Computed values

glassy InGaZnO$_{4}$, O atom (neighbours Ga at 1.90 Å (which has 4 O), Ga at 1.90 Å (4 O), Zn at 2.09 Å (4 O), Zn at 2.20 Å (5 O); 2.72 Å from the defect) at an O vacancy (charge +2; the missing O was bonded to 1 Ga and 3 Zn; nearest metals Zn at 2.1 Å, Zn at 2.6 Å, Zn at 2.7 Å, Ga at 2.9 Å and In at 3.5 Å) by r2SCAN with a full core hole (remark: such values missed their lab check; a learned potential made the glass) => shift of the onset of the O K-edge absorption (relative to the same atom without the defect) -0.18 eV, shift of the centroid of the O K-edge absorption (relative to the same atom without the defect) 0.11 eV